Within r2SCAN+rVV10 shifted to the HSE06 gap, C12H8Ag2N4 (C2/c) is found to have an E_onset (direct absorption, α = 1/μm) of 3.45 eV, a calculated absorption edge offset above E_g of 0.15 eV, an E_onset (direct absorption, α = 10/μm) of 3.46 eV, a coefficient of direct absorption for 589 nm light of 0.00 per μm and a photovoltaic efficiency limit of a 0.5 μm film from direct optical transitions of 1.4 %.
tetragonal Mg₄MnTe₅ (I-4) was studied in r2SCAN+rVV10 shifted to the HSE06 gap, where its E_onset (direct absorption, α = 1/μm) equals 3.44 eV, its calculated absorption edge offset above E_g equals 0.16 eV, its E_onset (direct absorption, α = 10/μm) equals 4.12 eV, its coefficient of direct absorption for 589 nm light equals 0.00 per μm and its photovoltaic efficiency limit of a 0.5 μm film from direct optical transitions equals 1.7 %.
orthorhombic Zn₃BeO₄ (Pmn2₁) was studied in r2SCAN shifted to the HSE06 gap, where its E_onset (direct absorption, α = 1/μm) equals 3.54 eV, its calculated absorption edge offset above E_g equals 0.05 eV, its E_onset (direct absorption, α = 10/μm) equals 4.35 eV, its coefficient of direct absorption for 589 nm light equals 0.00 per μm and its photovoltaic efficiency limit of a 0.5 μm film from direct optical transitions equals 1.1 %.
tetragonal Ba₃PbBr₄F₄ (P4mm) was studied in r2SCAN shifted to the HSE06 gap + SOC, where its E_onset (direct absorption, α = 1/μm) equals 4.36 eV, its calculated absorption edge offset above E_g equals 0.14 eV, its E_onset (direct absorption, α = 10/μm) equals 4.42 eV, its coefficient of direct absorption for 589 nm light equals 0.00 per μm and its photovoltaic efficiency limit of a 0.5 μm film from direct optical transitions equals 0.0 %.
Within r2SCAN+rVV10 shifted to the HSE06 gap, NbF5 (Pnma) is found to have an E_onset (direct absorption, α = 1/μm) of 7.04 eV, a calculated absorption edge offset above E_g of 0.03 eV, an E_onset (direct absorption, α = 10/μm) of 7.88 eV, a coefficient of direct absorption for 589 nm light of 0.00 per μm and a photovoltaic efficiency limit of a 0.5 μm film from direct optical transitions of 0.0 %.
Within r2SCAN shifted to the HSE06 gap, RbTlAgF6 (C2) is found to have an E_onset (direct absorption, α = 1/μm) of 3.13 eV, a calculated absorption edge offset above E_g of 0.03 eV, an E_onset (direct absorption, α = 10/μm) of 4.93 eV, a coefficient of direct absorption for 589 nm light of 0.00 per μm and a photovoltaic efficiency limit of a 0.5 μm film from direct optical transitions of 0.9 %.
Within r2SCAN+rVV10 shifted to the HSE06 gap, orthorhombic Cu₂Mo(NH₃)₄(CN)₈ (Fdd2) is found to have an E_onset (direct absorption, α = 1/μm) of 2.99 eV, a calculated absorption edge offset above E_g of 0.02 eV, an E_onset (direct absorption, α = 10/μm) of 5.55 eV, a coefficient of direct absorption for 589 nm light of 0.00 per μm and a photovoltaic efficiency limit of a 0.5 μm film from direct optical transitions of 2.1 %.
Within r2SCAN+rVV10 shifted to the HSE06 gap, rhombohedral PbIn₂SnCl₆ (R3) is found to have an E_onset (direct absorption, α = 1/μm) of 3.57 eV, a calculated absorption edge offset above E_g of 0.12 eV, an E_onset (direct absorption, α = 10/μm) of 3.66 eV, a coefficient of direct absorption for 589 nm light of 0.00 per μm and a photovoltaic efficiency limit of a 0.5 μm film from direct optical transitions of 1.0 %.
Within r2SCAN shifted to the HSE06 gap, monoclinic Na₃In(PO₄)₂ (C2/m) is found to have an E_onset (direct absorption, α = 1/μm) of 6.44 eV, a calculated absorption edge offset above E_g of 1.07 eV, an E_onset (direct absorption, α = 10/μm) of 7.12 eV, a coefficient of direct absorption for 589 nm light of 0.00 per μm and a photovoltaic efficiency limit of a 0.5 μm film from direct optical transitions of 0.0 %.
Within r2SCAN shifted to the HSE06 gap, tetragonal La₂NTeF (I-4m2) is found to have an E_onset (direct absorption, α = 1/μm) of 2.77 eV, a calculated absorption edge offset above E_g of 0.13 eV, an E_onset (direct absorption, α = 10/μm) of 3.02 eV, a coefficient of direct absorption for 589 nm light of 0.00 per μm and a photovoltaic efficiency limit of a 0.5 μm film from direct optical transitions of 7.2 %.
Within r2SCAN+rVV10 shifted to the HSE06 gap, orthorhombic RbLiThSe₃ (Cmcm) is found to have an E_onset (direct absorption, α = 1/μm) of 3.46 eV, a calculated absorption edge offset above E_g of 0.28 eV, an E_onset (direct absorption, α = 10/μm) of 3.67 eV, a coefficient of direct absorption for 589 nm light of 0.00 per μm and a photovoltaic efficiency limit of a 0.5 μm film from direct optical transitions of 1.3 %.
orthorhombic LaAlO₃ (lanthanum aluminum oxide) (Cmcm) was studied in r2SCAN shifted to the HSE06 gap, where its E_onset (direct absorption, α = 1/μm) equals 6.37 eV, its calculated absorption edge offset above E_g equals 0.29 eV, its E_onset (direct absorption, α = 10/μm) equals 6.96 eV, its coefficient of direct absorption for 589 nm light equals 0.00 per μm and its photovoltaic efficiency limit of a 0.5 μm film from direct optical transitions equals 0.0 %.